First-principles data

Formula; Case; Method; Remark; Highest harmonic frequency from a partial Hessian of the defect atoms only [cm⁻¹]; Bader charge on that Cl atom [e]
Cl_O defect in a-In-Ga-Zn-O with a cation ratio of In:Ga:Zn = 3:2:1; charge +1, as a chloride ion, with Cl bonded to Zn at 2.26 Å, Ga at 2.55 Å, In at 2.63 Å; r2SCAN; "a learned potential made the glass; a lower form exists; it settled at another place or with other bonds"; 293; -0.66